First-principles data

Compound & Case & Method & Remark & Infrared intensity (per cell, field normal to the surface) [km/mol] \\
\hline
α-cristobalite SiO2(101) with 4.9 single silanols per nm² & band of the antisymmetric C-H stretch of CH3 bonded to O (6 modes per cell) at the reacting site after the step Hf-O-H* + Ti(OMe)4 → Hf-O-Ti(OMe)3* + MeOH (earlier: HfCl4 binds at O-H and loses Cl as HCl, then H2O replaces the grafted group's Cl with OH, releasing HCl (three times)), 1.6 nm² cell & r2SCAN+rVV10 & not checked against measurements; the product may have lower forms & 38 \\